First-principles data

the reaction CH3CH2OH* → CH3CHOH* + H* on Ir(111) precovered with 1.9 (Cp) per nm², 1.61 nm² cell; r²SCAN+rVV10//rev-vdW-DF2 (remark: the same calculation in rev-vdW-DF2 missed its lab check on clean surfaces' barriers; the layer has a lower arrangement that the search missed); intrinsic activation energy of the surface step, from the adsorbed reactant 0.71 eV; reverse E_a relative to isolated adsorbed products 1.04 eV
the reaction N2H4* → NH2NH* + H* on Mo(110) precovered with 2.7 N(CH3)2 per nm², 1.12 nm² cell; r²SCAN+rVV10//rev-vdW-DF2 (remark: the same calculation in rev-vdW-DF2 missed its lab check on clean surfaces' barriers); intrinsic activation energy of the surface step, from the adsorbed reactant 0.39 eV; reverse E_a relative to isolated adsorbed products 1.97 eV; change in apparent activation energy relative to the clean surface, both measured from the gas phase 0.23 eV